Compound, Symmetry, Functional, Result
Au-Ag-Pd-In compound Au₂AgPdIn₂, C2, PBEsol, ρ 13.09 g/cc; mean bond length between the Pd site and its 12 nearest neighbours 2.921 Å
Pb₃ZnSe₄ (lead zinc selenide), P4/mmm, PET-OMat-S (machine-learned potential), lowest ω_opt(Γ) (< 0 if imaginary) -115.8 cm⁻¹
Sr₄HfPbO₈ (strontium hafnium lead oxide), P2/m, PBEsol, average electron effective mass 0.52 m_0
InGa₂AlP₄ (indium gallium aluminum phosphide), I4̄2m, HSE06, lowest ω_opt(Γ) (< 0 if imaginary) 95.34 cm⁻¹